Simulation summary

Si substituting for one Sc atom at a depth of 2.6 Å in Al/Sc-terminated Al3Sc(111) by r²SCAN+rVV10 on rescaled rev-vdW-DF2 geometries (remark: the same calculation in rev-vdW-DF2 missed its lab check on pure metals) => ΔE_sub (Si from Si(s), Sc to Sc(s)) 3.13 eV, impurity segregation energy, E(this site) − E(same site type 4.9 Å deep) -0.36 eV